r2SCAN meta-GGA gives an extra La atom in amorphous W39Si23N38 (relaxed from the largest voids, mean over sites) (remark: a learned potential made the glass) a Bader charge of La at its equilibrium site of 1.75 e, an atoms-in-molecules (AIM) volume of La at its stable site of 18.9 Å^3, a local moment on the La atom at its resting site of 0 Bohr magnetons and a separation of the lanthanum atom from its closest neighbor in the relaxed state of 2.38 Å.
r2SCAN meta-GGA predicts that interstitial La in a-SiCN:H with 21 at.% H (charge +2, mean over cells' lowest sites) (remark: the glass is a bond-switching model; the guest binds to a flaw of the glass in some cells; charge or spin leaves the guest in some cells) has a La Bader charge of 1.99 e and a M_tot of 1 Bohr magnetons.